DFT results

Formula	System	Functional	Zero-point energy [kJ/mol]	Coordination number of W
aqueous species WOF₅²⁻	doublet state, octahedral geometry	B3LYP-D4/C-PCM with no outer waters	31.1	6